Formula, System, Theory, Remark, "Vertical ionization energy from occupied level 17 (counted from the HOMO, degenerate levels as one) [eV]", "Vertical ionization energy from occupied level 18 (counted from the HOMO, degenerate levels as one) [eV]", "Vertical ionization energy from occupied level 19 (counted from the HOMO, degenerate levels as one) [eV]", "Vertical ionization energy from occupied level 20 (counted from the HOMO, degenerate levels as one) [eV]"
gaseous SiH3(NiPr2), name: (diisopropylamino)silane (DIPAS), G0W0@ωB97X-D3(BJ)//ωB97X-D3(BJ), not checked against measurements, 22.4, 23.4, 25.0, 27.8